Computed values

rev-vdW-DF2 gives atomic C adsorbed on Al-terminated Al$_3$Ti(110) precovered with 10.7 C per nm² (1.4 nm² cell) (remark: the surface itself rearranges; the layer has a lower arrangement that the search missed; may include a further rebuilding of the surface) a smallest bond length between C of the adsorbate and Al of the surface of 2.02 Å and a smallest bond length between C of the adsorbate and Ti of the surface of 2.06 Å.
TASK on r2SCAN+rVV10 geometries gives Cl-doped HfS$_2$ (P3̅m1), 2.08% Cl_S, 6.2×10²⁰ cm⁻³ (bulk layered crystal, periodic array of neutral dopants, at the undoped r2SCAN+rVV10 lattice, no spin-orbit coupling) (remark: not checked against measurements) a Fermi velocity relative to that of the undoped band, corrected for supercell zone folding of 0.96, a retained spectral weight (unfolded band, Fermi surface) of 86 %, a Cl band character at E$_F$ of 0.3 % and a contribution of the replaced host atom to the band at the Fermi surface before doping of 0.4 %.
LAK with a full core hole on r2SCAN geometries gives an O atom (neighbours Zn at 1.89 Å (which has 3 O), Zn at 1.96 Å (4 O), Zn at 2.00 Å (4 O), Zn at 2.10 Å (4 O); 2.46 Å from the defect) at an O vacancy (charge +2; the missing O was bonded to 1 In, 1 Ga and 2 Zn; nearest metals Ga at 1.9 Å, Zn at 2.3 Å, Zn at 2.3 Å, In at 2.8 Å and Zn at 3.4 Å) in amorphous In-Ga-Zn oxide (In:Ga:Zn = 1:3:2) (1 eV broadening, energy scale calibrated to ZnO's measured peak) (remark: not checked against measurements; a learned potential made the glass) an O K-edge absorption intensity at the top of peak 1 of 3 (as a cross section) of 0.93 Mb, an O K-edge XANES peak height (absolute cross section, 2nd of 3 peaks) of 0.95 Mb and a photoabsorption cross-section σ at the 3rd of 3 O K-edge peaks of 0.40 Mb.
transition-state theory on r2SCAN+rVV10 gives the reaction Si-H + HCl → Si-Cl + H2 of one molecule with one Si-H bond in hydrogenated amorphous silicon, with 10% H (modelled as H12Si108) (at one 1.5 Å bond picked for a low product, with the attacked Si bonded to 1 H and 3 Si, and the leaving H to 1 Si) (remark: not checked against measurements; a learned potential made the glass; no tunnelling or back reaction) a log₁₀(k$_0$/s⁻¹) at 25 °C, with the zero-point term absorbed into the prefactor k$_0$ of 13.5, a lg k at 400 °C (rate constant k in s⁻¹, reactant molecule already beside the bond) of 6.6, a log₁₀(k$_0$/s⁻¹) at 400 °C, with the zero-point term absorbed into the prefactor k$_0$ of 13.1, a lg k at 900 °C (rate constant k in s⁻¹, reactant molecule already beside the bond) of 9.3 and a log₁₀(k$_0$/s⁻¹) at 900 °C, with the zero-point term absorbed into the prefactor k$_0$ of 13.0.
BEEF-vdW on rev-vdW-DF2 geometries gives an ordered monolayer of the sulfonic acid C12H26O3S (R-SO3H → RSO3* + ½ H2, R = dodecyl) on adsorbate-free Ir(111) surface (3.93 molecules per nm², 1 per cell) (remark: not checked against measurements; a thicker slab probably binds a little more strongly) a ΔE$_{rxn}$ per molecule (vs uncoated surface + gas, negative if favourable) of -1.33 eV.
r2SCAN gives W on Hf's site next to interstitial H in monoclinic HfO2 (P21/c) (charge 0, C1 symmetry, local vibrational mode: the highest of 3, mainly a stretch of W-H) a H→D isotope shift of the defect's harmonic vibrational frequency of -625.7 cm-1 and a harmonic H/D frequency ratio with the defect's H replaced by D of 1.409.
one-shot HSE06 on r2SCAN+rVV10 orbitals and geometries gives an antipolar Pbca Hf$_{0.5}$Zr$_{0.5}$O$_2$ (211) slab in vacuum (5 cation layers) (indexed on a 10.0 × 5.2 × 5.1 Å cell, Hf and Zr in alternate planes, at -3% biaxial strain, bare) (remark: this method missed its lab check; the k-mesh can miss a band edge) an IE from the bulk valence band edge (higher-E$_{vac}$ face) of 8.48 eV and a bulk-referenced ionization potential on the side with the lower vacuum level of 7.81 eV.
RPBE//rev-vdW-DF2 predicts that SiF$_2$I$_2$(a) → SiF$_2$I(a) + I(a) on the Si-terminated (110) face of Mo$_5$Si$_3$ has a transition-state energy relative to the gas-phase reactant of 0.66 eV.
r2SCAN predicts that an In atom (neighbours O at 2.10, 2.19, 2.20, 2.21 and 2.37 Å; nearest metal Zn at 3.02 Å; 2.1 Å from the defect) at an O vacancy holding one H (charge 0; as H on metal; the missing O was bonded to 1 In and 3 Zn; nearest metals Zn at 1.6 Å, In at 2.1 Å, Zn at 2.1 Å, Zn at 2.1 Å and Zn at 3.1 Å) in amorphous In-Zn oxide (In:Zn = 1:3) (remark: not checked against measurements; a learned potential made the glass; it may ionize in a larger cell; this method's Ga and In couplings were 30 to 70% too small in two measured radicals; the isotropic part lacks core polarization; this form is never the stable one in HSE06) has an A$_{iso}$(¹¹⁵In) of 898 MHz, a smallest-magnitude eigenvalue of the In-115 hyperfine matrix of 871 MHz, a principal value of A(¹¹⁵In) with the second-largest magnitude of 874 MHz and a largest-magnitude principal value of the ¹¹⁵In hyperfine tensor of 951 MHz.
r2SCAN ΔSCF on r2SCAN+rVV10 geometries gives an O atom (in OH; bonded to H, and to 2 La of the surface; accepting an H bond from O) of reacted H2O2 (split into 2 × OH (on La)) on adsorbate-free hexagonal La$_2$O$_3$(0001) (coverage 0.83 per nm²) (remark: not checked against measurements; other products may be lower) a ΔE$_{IS}$(O 1s) relative to O bonded to H and O in gaseous H$_2$O$_2$ of -3.15 eV.
r2SCAN predicts that an O atom (bonded to 2 Ga and 2 Zn; 3.98 Å from the defect) at interstitial H (charge -1; as a hydroxyl; nearest metals Zn at 2.3 Å, Zn at 2.4 Å, Zn at 2.6 Å, Ga at 2.8 Å and Ga at 3.5 Å) in amorphous In-Ga-Zn-O (In:Ga:Zn = 1:2:1) (remark: such values missed their lab check; a learned potential made the glass; metals trap two of the electrons, and in HSE06 such forms are almost never as stable as charge +1; includes a lasting rearrangement of the glass) has a C_Q(¹⁷O) of 4.95 MHz and an electric field gradient asymmetry parameter of 0.05.
HISS predicts that a Si interstitial in 3C-SiC (net spin 0 μB at charge +4 and 1 μB at charge +3) (remark: from an extrapolated curve; such barriers missed their lab check, and real ones can be far lower) has a classical barrier for electron capture at charge state +4 (configuration-coordinate diagram) of 0.97 eV.